Simulation summary

| Compound | Symmetry | Case | Functional | Remark | Result |
|---|---|---|---|---|---|
| ZrSiO4 | I41/amd | F on O's site next to a vacancy of O, charge 0, spin 1/2, about Cs symmetry, nucleus: O with 1 Si at 1.68 Å and 2 Zr at 2.13 to 2.27 Å, 1.68 Å from the atom with the most spin, mean of 2 alike | HSE06 | this charge is never the stable one | oxygen-17 hyperfine interaction tensor eigenvalue closest to zero 0.07 MHz; oxygen-17 hyperfine interaction tensor eigenvalue with the middle absolute value 0.85 MHz; ¹⁷O HFC principal value Aii (greatest in magnitude) -7.77 MHz; A_iso^core(¹⁷O) 1.57 MHz |
| amorphous SiO₂ film on amorphous InGaZnO₄ | - | added O atom (bonded to 2 Zn at 1.93 to 2.05 Å and 2 In at 2.13 to 2.23 Å; 6.2 Å into the amorphous InGaZnO4 from the interface) at interstitial O (charge 0; 6.2 Å into the amorphous InGaZnO4 from the interface) in a stack | HSE06 | one small model of the interface; includes a wider rearrangement of the stack; atoms move off their sites | oxygen partial atomic charge (IAO scheme, ground state) -1.12 e |
| a-Ga₂O₃ | - | O atom (bonded to 3 Ga; 3.37 Å from the defect) at interstitial H (charge -1; as H on metal; nearest metals Ga at 1.6 Å, Ga at 2.3 Å, Ga at 3.0 Å, Ga at 3.1 Å and Ga at 3.2 Å) | r2SCAN | not checked against measurements; a learned potential made the glass; usually not the lowest form at this charge; without the cell's charged background, about 0.2 eV higher per unit of positive charge; with the core hole its sign may differ | initial-state oxygen 1s core-electron binding energy minus its mean value in the film without defects -0.16 eV; ΔEB(O 1s, initial state) with respect to the same site in the defect-free cell 0.02 eV |
| Cu | Fm3̄m, #225 | (111)[11̄0] shear loading, all other σij = 0 | PBEsol | - | Cauchy shear stress at 1.4% shear strain 0.55 GPa; Cauchy shear stress at 3.5% shear strain 1.33 GPa; Cauchy shear stress at 7% shear strain 2.36 GPa; Cauchy shear stress at 10.5% shear strain 2.92 GPa; Cauchy shear stress at 12.2% shear strain 2.98 GPa; Cauchy shear stress at 14% shear strain 2.95 GPa |
| COOH adsorbed on Ru(0001) precovered with 1.3 dmbd per nm² | - | 1.59 nm² cell, dmbd: 2,3-dimethylbutadiene | r2SCAN+rVV10//rev-vdW-DF2 | the same calculation in rev-vdW-DF2 missed its lab check on clean surfaces | E_form (ref. H₂O(g), CH₄(g), H₂(g)) 0.85 eV |
| amorphous mixed oxide of indium, gallium and zinc in the atomic proportions 2:3:1 | - | O atom (bonded to 1 In, 1 Ga and 1 Zn; 3.51 Å from the defect) at an O vacancy holding one H (charge +1; as H on metal; the missing O was bonded to 1 In and 2 Ga; nearest metals Ga at 1.6 Å, In at 2.5 Å, Ga at 2.8 Å, Ga at 2.8 Å and In at 3.2 Å) | LAK on r2SCAN geometries | such values missed their lab check; a learned potential made the glass; includes a lasting rearrangement of the glass | oxygen-17 quadrupolar coupling C_Q -3.79 MHz |
| clean (111)A surface of GaAs with 2×2 reconstruction | - | reaction Zn(CH3)2(g) → ZnCH3* + CH3* (dissociative adsorption; ZnCH3 goes to the As atom and CH3 to the Ga atom) at two bonded surface atoms (bare Ga and bare As), periodic surface cell, 1.66 nm² | ωB97M-V//r2SCAN+rVV10 | not checked against measurements | pre-reaction adsorption energy, negative when bound -0.52 eV; reaction energy relative to the separated reactants -1.59 eV |
| fragmentation of gaseous Mn(NH₂)(CO)₃ into Mn(CO)₃ and NH₂⁻ upon electron capture | - | - | CCSD(T)//ωB97X-D3(BJ) | not checked against measurements; some of this molecule's thresholds have a large triples correction; spin-contaminated | thermochemical onset at 0 K 3.10 eV |
| amorphous mixed oxide of indium, gallium and zinc in the atomic proportions 5:1:6 | - | O atom (bonded to 1 In and 3 Zn; 3.65 Å from the defect) at an O vacancy holding one H (charge +1; as H on metal; the missing O was bonded to 2 In and 1 Ga; nearest metals Ga at 1.8 Å, In at 2.5 Å, In at 2.5 Å, Zn at 3.2 Å and In at 3.6 Å) | r2SCAN | such values missed their lab check; a learned potential made the glass | oxygen-17 quadrupolar coupling C_Q 3.06 MHz; electric-field-gradient (EFG) asymmetry η 0.83 |
| S diffusion along the coincidence interface of Rh(111) with O-terminated α-quartz SiO₂(0001) | - | 13:4 supercell match, relative rotation 13.9°, with the strain (-1.5% and -1.5%) applied to SiO₂ | RPBE | the same calculation in r2SCAN missed its lab check; an idealized interface | ΔE_seg (reference: most stable solute site in bulk Rh, negative = segregation favored) -2.07 eV |
| CuAu-I ordered InGaAs2 | P-4m2 | S on As's site next to a vacancy of Ga, In and Ga in alternate (001) planes (the real alloy is mostly random), charge -2, Cs symmetry, local vibrational mode: the highest of 2, mainly a stretch of Ga-S | RPBE at r2SCAN's lattice | - | harmonic vibrational frequency (64-site supercell, single k-point) 284 1/cm |
| Sc(N(CH3)2)3 adsorbed on Al/Sc-terminated Al3Sc(111) precovered with 3.4 N(CH3)2 per nm² | - | 2.03 nm² cell | rev-vdW-DF2 | this method missed its lab check on clean surfaces; the layer rearranges into a higher form than its reference, and a lower one may exist; an adsorbed state may be short-lived | E_ads (negative if bound) -1.16 eV; ΔE_ads relative to the clean surface (positive = weaker adsorption) 1.60 eV |
| gaseous CHCCHCCO | - | 10 Pa in 100 Pa N₂ | unimolecular rate theory on PBE0-D3(BJ) | the same calculation in ωB97M-V missed its lab check on main-group rates; faster routes may be missing | upper bound on the total one-step unimolecular decomposition rate constant, as log10(k/s⁻¹), at 100 °C -28.3; upper bound on the total one-step unimolecular decomposition rate constant, as log10(k/s⁻¹), at 200 °C -18.8; upper bound on the total one-step unimolecular decomposition rate constant, as log10(k/s⁻¹), at 300 °C -12.6; upper bound on the total one-step unimolecular decomposition rate constant, as log10(k/s⁻¹), at 400 °C -8.2; temperature for an upper-limit total one-step unimolecular decomposition rate of 0.01 s⁻¹ 625 °C |
| isolated Bi adatom on Rh(111) at an A step (square microfacet) | - | - | PBEsol | - | distance to the nearest Rh atom at the step's foot 2.77 Å; adatom Bader charge at the step's foot 0.48 e; absolute Hirshfeld spin magnetic moment at the base of the step 0.00 μB |
| amorphous HfO₂ film on amorphous InGaZn₄O₇ | - | Ga atom (bonded to 4 O at 1.85 to 1.87 Å; 3.8 Å from the defect's centre; 1.8 Å into the amorphous InGaZn4O7 from the interface) at an O vacancy with added 2 H (charge +4; 2.0 Å into the amorphous InGaZn4O7 from the interface) in a stack | HSE06 ΔSCF | atoms' shifts narrowly missed their lab check; one small model of the interface; includes a wider rearrangement of the stack; the passivant doesn't stay bonded at the defect | Ga 2p binding energy shift with respect to the same atom without the defect 1.10 eV |
| amorphous SiO2 with 4.1 F per nm² | - | Hf atom (bonded to 4 N, and to O of the surface) of intact adsorbed Hf(NEt2)4, coverage 0.69 per nm² | r2SCAN ΔSCF on r2SCAN+rVV10 geometries | not checked against measurements; one small patch, and a learned potential made the glass; the surface is metastable, as it has a lower form; less sure for a transition metal in a compound | core-level Hf 4f7/2 binding-energy shift (relative to Hf bonded to 4 N in gaseous Hf(NEt2)4) 1.12 eV; initial-state part of the Hf 4f7/2 shift (relative to Hf bonded to 4 N in gaseous Hf(NEt2)4) 1.67 eV; final-state (screening) part of the Hf 4f7/2 shift (relative to Hf bonded to 4 N in gaseous Hf(NEt2)4) -0.55 eV |
| SiH₃CH₃(ads) → CH₃(ads) + SiH₃(ads) on Mo₃Si(110) (Si termination, Br precoverage 7.4 nm⁻²) | - | cell cross-section 1.35 nm^2 | optB88-vdW//rev-vdW-DF2 | not checked against measurements; the layer rearranges into a higher form than its reference, and a lower one may exist; an adsorbed state may be short-lived | reaction energy at infinite separation of the adsorbed species 1.37 eV |
| β-Si₃N₄(101̄0) with NH₂ and NH coverages of 4.5 and 4.5 nm⁻² | - | band of the N-H stretch of hydrogen-bonded NH bonded to Hf and Si (one mode per cell) at the reacting site after the step N-H* + HfCl4 → N-HfCl3* + HCl, supercell cross-section 1.3 nm² | r2SCAN+rVV10 | such values missed their lab check in r2SCAN+rVV10; the product may have lower forms; rough for a hydrogen-bonded group | Morse-estimated fundamental ν01 3225 1/cm |
| H-terminated Ge(110) (one H per surface Ge atom) | - | etch step (*Ge)(*GeH)2GeBr + HF(g) → (*Ge)(*GeH)GeBrF + *GeH2 (HF breaking the Ge-Ge chain bond), supercell cross-section 1.36 nm² | r2SCAN+rVV10 | - | Ge-F distance at the transition state (a bond that the reaction forms) 2.03 Å; Ge-H distance at the transition state (a bond that the reaction forms) 1.68 Å; fluorine–hydrogen separation in the transition state for the bond that breaks 1.36 Å; scissile Ge–Ge bond length in the transition-state geometry 2.98 Å; lower bound on the imaginary frequency of the transition state 696 1/cm |
| gas-phase dissociative ionization e⁻ + Y(iPr-fmd)3 → Y(iPr-fmd)2⁺ + iPr-fmd + 2 e⁻ | - | iPr-fmd: N,N'-diisopropylformamidinato | B2GP-PLYP-D3(BJ)//ωB97X-D3(BJ) | not checked against measurements | thermochemical onset at 0 K 9.46 eV |
| ZnInGaO₄ | R3m, #160 | potassium on the indium site (KIn), ordered model, q = -2, n_def = 1×10²⁰ cm⁻³, without phonon-carrier scattering | PBEsol (partly with r2SCAN force constants) + T-matrix and Boltzmann transport | the same calculation in r2SCAN missed its lab check on dopants that give free carriers; the real, disordered material conducts heat much less well | average phonon-defect scattering rate at 0.5 THz due to the mass difference only 0.0074 ns⁻¹; average phonon-defect scattering rate at 1 THz due to the mass difference only 0.11 ns⁻¹; average phonon-defect scattering rate at 1.5 THz due to the mass difference only 0.55 ns⁻¹; average phonon-defect scattering rate at 2 THz due to the mass difference only 1.2 ns⁻¹; average phonon-defect scattering rate at 3 THz due to the mass difference only 10 ns⁻¹; average phonon-defect scattering rate at 4 THz due to the mass difference only 21 ns⁻¹ |
| amorphous mixed oxide of indium, gallium and zinc in the atomic proportions 2:1:3 | - | O atom (neighbours Zn at 1.95 Å (which has 4 O), Zn at 1.99 Å (4 O), Zn at 2.05 Å (4 O), Ga at 2.14 Å (4 O); 2.55 Å from the defect) at an O vacancy holding one H (charge +1; as H on metal; the missing O was bonded to 2 In, 1 Ga and 1 Zn; nearest metals Ga at 1.7 Å, In at 2.2 Å, In at 2.5 Å, Zn at 2.5 Å and Ga at 3.2 Å) | HSE06 ΔSCF on r2SCAN geometries | not checked against measurements; a learned potential made the glass; without the cell's charged background, about 0.2 eV higher per unit of positive charge | O 1s chemical shift in binding energy, referenced to the average of all O sites in the defect-free film 0.05 eV |
| ordered GeSe₀.₇₅S₀.₂₅ | P1̄, #2 | phosphorus interstitial defect (Pᵢ), chemically ordered alloy | r2SCAN+rVV10 | - | Q_Bader(P), q = +3 0.08 e; Q_Bader(P), q = +2 0.09 e; Q_Bader(P), q = -1 -0.10 e |
| a-In₂O₃ | - | In atom (bonded to 5 O; 2.92 Å from the defect) at an O vacancy with one H 3.8 Å away (charge -1; as H on metal; the missing O was bonded to 3 In; the metals nearest to the vacant site are In at 1.8 Å, In at 1.9 Å, In at 2.2 Å, In at 3.5 Å and In at 3.5 Å) | r2SCAN | such values missed their lab check, which had only other elements; a learned potential made the glass; it may ionize in a larger cell; metals trap two of the electrons, and in HSE06 such forms are almost never as stable as charge +1 | QCC C_Q for In-115 -241 MHz; electric-field-gradient (EFG) asymmetry η 0.49 |